Simulation summary

Calculations on Ga3AlP4 in I-42m (face: (1 0 2)) with a search for surface states (r2SCAN) yield a calculated electronic gap of the surface of 1.39 eV.